First-principles data

Task: estimate the r2SCAN meta-GGA result for a (110)-oriented FrCuAs surface [C2/m, no. 12] (film thickness 11.9 Å).
Answer: surface energy 0.6 J/m²

Task: estimate the HSE12 result for the (110) surface of Y2IrNi [Amm2] (8.4 Å film).
Answer: density of states within about 0.2 eV of the Fermi level 0.357 states/eV per atom

Q: What does r2SCAN meta-GGA give for a neutral W vacancy in NbW2Mo3 [Cmmm] (36-atom cell, from the pure elements)?
A: The formation energy is 4.0 eV.

Task: estimate the r2SCAN+rVV10 result for Sn substituting for Ge in Ge2As2Te5 [P-3m1] (1 in 8).
Answer: lattice constant a 4.127 Å, lattice constant c 16.97 Å, mean distance from the doped site to its 6 nearest neighbours 3.039 Å and change in volume per atom 1.209 %

Q: What does r2SCAN+D3(BJ) give for a neutral O_{i} center in LaGeI [P-3m1, no. 164] (supercell of 24 atoms)?
A: The largest shift of a host atom is 0.561 Å.

Task: estimate the EAM (force field) result for Pt2Pd3Cu [P4/mmm, no. 123].
Answer: shear modulus (Hill average) 59.87 GPa, Young's modulus (Hill average) 163.3 GPa, elastic constant C11 301.6 GPa, elastic constant C12 138.9 GPa, elastic constant C13 174.3 GPa and elastic constant C33 228.6 GPa

Task: estimate the HSE12s result for SrMgPdGe2 [I-4m2, no. 119].
Answer: density of states within about 0.2 eV of the Fermi level 0.268 states/eV per atom

Task: estimate the r2SCAN+D3(BJ) result for a neutral S vacancy (site 2 of 3) in Hf2Zr2S3Se5 [P1] (48-atom cell) (remark: doubtful: the moment doesn't fit the electron count, so bands are partly filled on this k-mesh).
Answer: net spin moment of the cell 1.024 μB and largest spin moment on one atom 0.221 μB